Within DFT (r2SCAN), Co3AlSi5 [No. 44] is found to have a bulk modulus of 182 GPa.